Simulation summary

With r2SCAN, we obtain for tetragonal LaNi2Si2N (space group I4/mmm) a mean imaginary dielectric constant ε₂ due to interband transitions at wavelengths of 800 to 2500 nm of 22. Calculations on tetragonal ZrCuSi2 (space group P4/nmm) with r2SCAN yield a mean imaginary dielectric constant ε₂ due to interband transitions at wavelengths of 800 to 2500 nm of 23. With r²SCAN+rVV10, we obtain for Y4InS2 (space group Cmcm) a mean imaginary dielectric constant ε₂ due to interband transitions at wavelengths of 800 to 2500 nm of 24. With r²SCAN+rVV10, we obtain for hexagonal Ni2SnTe2 (space group P63/mmc) a mean imaginary dielectric constant ε₂ due to interband transitions at wavelengths of 800 to 2500 nm of 36. With r2SCAN, we obtain for tetragonal FeNiPt2 (space group P4/mmm) a mean imaginary dielectric constant ε₂ due to interband transitions at wavelengths of 800 to 2500 nm of 31. With r2SCAN, we obtain for orthorhombic Sr3In2Ge (space group Cmcm) a mean imaginary dielectric constant ε₂ due to interband transitions at wavelengths of 800 to 2500 nm of 12. Calculations on tetragonal GdFeCoSi2 (space group I-4m2) with r2SCAN yield a mean imaginary dielectric constant ε₂ due to interband transitions at wavelengths of 800 to 2500 nm of 24. With r2SCAN, we obtain for Hf2Cu2Ga3 (space group Cmcm) a mean imaginary dielectric constant ε₂ due to interband transitions at wavelengths of 800 to 2500 nm of 37. Calculations on PdAu4Zn (space group C2/m) with r2SCAN yield a mean imaginary dielectric constant ε₂ due to interband transitions at wavelengths of 800 to 2500 nm of 16. With r2SCAN, we obtain for trigonal Hf4Bi2SbP (space group P-3m1) a mean imaginary dielectric constant ε₂ due to interband transitions at wavelengths of 800 to 2500 nm of 35. With r2SCAN, we obtain for orthorhombic WRh6Zn5 (space group Cmmm) a mean imaginary dielectric constant ε₂ due to interband transitions at wavelengths of 800 to 2500 nm of 33. With r2SCAN, we obtain for tetragonal Y2CoAl4Ge2 (space group I4/mmm) a mean imaginary dielectric constant ε₂ due to interband transitions at wavelengths of 800 to 2500 nm of 19. With r2SCAN, we obtain for NbFe2Pt3 (space group P4/mmm) a mean imaginary dielectric constant ε₂ due to interband transitions at wavelengths of 800 to 2500 nm of 50. With r2SCAN, we obtain for orthorhombic Tm2Ni3Si5 (space group Ibam) a mean imaginary dielectric constant ε₂ due to interband transitions at wavelengths of 800 to 2500 nm of 36. Calculations on hexagonal AlZr4N3 (space group P63/mmc) with r2SCAN yield a mean imaginary dielectric constant ε₂ due to interband transitions at wavelengths of 800 to 2500 nm of 45. With r2SCAN, we obtain for monoclinic Ca4Ga2Si5 (space group P2/m) a mean imaginary dielectric constant ε₂ due to interband transitions at wavelengths of 800 to 2500 nm of 26.